Calculations on ZnO (wurtzite), Mg content 66.7% of cation sites (stress-free, one quasi-random Mg32Zn16O48 cell) with r2SCAN+rVV10 yield a Bader charge of Mg (average) of 1.73 e, a Bader charge of Zn (average) of 1.27 e and a Bader charge of O (average) of -1.58 e.
With r2SCAN+rVV10, we obtain for ZrO<sub>2</sub> + 3.12 at.% Mg (cation basis), orthorhombic Pbca, antipolar, with 1.56% of O sites empty to balance the dopant charge (clamped to the polar phase's (111) plane at 0% biaxial strain, in its own lowest orientation, one quasi-random Zr31MgO63 cell) a Bader charge of Mg (average) of 1.77 e, a Bader charge of Zr (average) of 2.69 e and a Bader charge of O (average) of -1.35 e.
With r2SCAN+rVV10, we obtain for Hf<sub>0.5</sub>Zr<sub>0.5</sub>O<sub>2</sub>:Mg (Pca2₁, 3.12% cation-site substitution, 1.56% of O sites vacant for charge balance) ((111) film at -3% biaxial strain, one quasi-random Zr16Hf15MgO63 cell) a Bader charge of Mg (average) of 1.76 e, a Bader charge of Hf (average) of 2.72 e, a Bader charge of Zr (average) of 2.68 e and a Bader charge of O (average) of -1.36 e.
With r2SCAN+rVV10, we obtain for the tetragonal (P42/nmc) phase of ZrO<sub>2</sub> doped with Mg on 6.25% of cation sites, with 3.12% of the O sites vacant for charge compensation (clamped to the polar phase's (111) plane at 0% biaxial strain, in its own lowest orientation, one quasi-random Zr30Mg2O62 cell) a Bader charge of Mg (average) of 1.77 e, a Bader charge of Zr (average) of 2.69 e and a Bader charge of O (average) of -1.36 e.
With r2SCAN+rVV10, we obtain for layer-ordered wurtzite AlN with all dopants in every second basal plane (Mg on 25% and Hf on 25% of all cation sites) (stress-free, Al24Mg12Hf12N48 cell) a Bader charge of Mg (average) of 1.69 e, a Bader charge of Al (average) of 2.48 e, a Bader charge of Hf (average) of 2.30 e and a Bader charge of N (average) of -2.24 e.
Calculations on HfO<sub>2</sub>:Mg (3.12 cat%) in the monoclinic P21/c phase with compensating V_O on 1.56% of sites (clamped to the polar phase's (001) plane at +2% biaxial strain, in its own lowest orientation, one quasi-random Hf31MgO63 cell) with r2SCAN+rVV10 yield a Bader charge of Mg (average) of 1.77 e, a Bader charge of Hf (average) of 2.72 e and a Bader charge of O (average) of -1.37 e.
With r2SCAN+rVV10, we obtain for ZnO (wurtzite), Mg content 66.7% of cation sites ((0001) film at 0% biaxial strain, one quasi-random Mg32Zn16O48 cell) a Bader charge of Mg (average) of 1.73 e, a Bader charge of Zn (average) of 1.26 e and a Bader charge of O (average) of -1.58 e.
Calculations on the tetragonal (P42/nmc) phase of ZrO<sub>2</sub> doped with Mg on 6.25% of cation sites, with 3.12% of the O sites vacant for charge compensation (stress-free, one quasi-random Zr30Mg2O62 cell) with r2SCAN+rVV10 yield a Bader charge of Mg (average) of 1.77 e, a Bader charge of Zr (average) of 2.69 e and a Bader charge of O (average) of -1.36 e.
With r2SCAN+rVV10, we obtain for polar orthorhombic (Pca21) ZrO2 with Mg on 3.12% of the cation sites and compensating vacancies on 1.56% of the O sites (stress-free, one quasi-random Zr31MgO63 cell) a Bader charge of Mg (average) of 1.77 e, a Bader charge of Zr (average) of 2.69 e and a Bader charge of O (average) of -1.35 e.
With r2SCAN+rVV10, we obtain for baddeleyite-type (P21/c) Hf<sub>0.5</sub>Zr<sub>0.5</sub>O<sub>2</sub> with Mg substituting 3.12% of the cations, dopant-compensating vacancies on 1.56% of the O sites and additional uncompensated vacancies on 3.12% of the O sites (stress-free, one quasi-random Zr16Hf15MgO61 cell) a Bader charge of Mg (average) of 1.77 e, a Bader charge of Hf (average) of 2.68 e, a Bader charge of Zr (average) of 2.56 e and a Bader charge of O (average) of -1.36 e.
Calculations on Hf<sub>0.5</sub>Zr<sub>0.5</sub>O<sub>2</sub>:Mg (Pca2₁, 6.25% cation-site substitution, 3.12% of O sites vacant for charge balance) ((111) film at +2% biaxial strain, one quasi-random Hf15Zr15Mg2O62 cell) with r2SCAN+rVV10 yield a Bader charge of Mg (average) of 1.77 e, a Bader charge of Hf (average) of 2.73 e, a Bader charge of Zr (average) of 2.69 e and a Bader charge of O (average) of -1.37 e.
With r2SCAN+rVV10, we obtain for zincblende ZnO with 75% Mg cation substitution (stress-free, one quasi-random Mg36Zn12O48 cell) a Bader charge of Mg (average) of 1.73 e, a Bader charge of Zn (average) of 1.25 e and a Bader charge of O (average) of -1.61 e.